Calculated properties

formula	space group	system	theory	isotropic ¹⁴N hyperfine coupling a [MHz]	axial ¹⁴N hyperfine coupling b (A∥ = a + 2b) [MHz]	quadrupole coupling eQVzz/h of ¹⁴N [MHz]	net spin on the atom (in its Voronoi cell) [electrons]
wurtzite AlN	P63mc	Ga on Al's site next to a vacancy of Al, charge -2, spin 1/2, about Cs symmetry, nucleus: N with 3 Al at 1.79 to 1.80 Å, 3.48 Å from the atom with the most spin, mean of 2 alike	DD-PBE0 on HSE06 geometries	2.01	1.51	-0.52	0.027